Calculated properties

Crystal  Space group  Functional  Result
Cd3AlO4  I-42m  r2SCAN  calculated density 6.09 g/cc; energy relative to competing phases 95 meV atom⁻¹; energy of cohesion 3.98 eV per atom; D(EF) 0.11 per eV per atom
Sc3Ge  P4_2/n  r2SCAN  calculated density 3.93 g/cc; energy relative to competing phases 41 meV atom⁻¹; energy of cohesion 4.56 eV per atom; D(EF) 0.93 per eV per atom
ThCoGe2  Cmcm  r2SCAN  calculated density 9.81 g/cc; energy relative to competing phases -10 meV atom⁻¹; energy of cohesion 5.23 eV per atom; D(EF) 0.53 per eV per atom
Hf3ZnO  Cmcm  r2SCAN  calculated density 12.67 g/cc; energy relative to competing phases 40 meV atom⁻¹; energy of cohesion 5.91 eV per atom; D(EF) 0.51 per eV per atom
ScTe3  P2_1/m  r2SCAN+rVV10  calculated density 5.94 g/cc; energy relative to competing phases 99 meV atom⁻¹; energy of cohesion 3.73 eV per atom; D(EF) 0.29 per eV per atom
Sc3CuGa3  C2/m  r2SCAN  calculated density 5.25 g/cc; energy relative to competing phases 11 meV atom⁻¹; energy of cohesion 4.12 eV per atom; D(EF) 0.63 per eV per atom
MnPt5  Cmmm  r2SCAN  calculated density 18.89 g/cc; energy relative to competing phases -4 meV atom⁻¹; energy of cohesion 5.63 eV per atom; D(EF) 0.77 per eV per atom
CsI2F  P4/mmm  r2SCAN+rVV10  calculated density 4.54 g/cc; energy relative to competing phases 26 meV atom⁻¹; energy of cohesion 2.62 eV per atom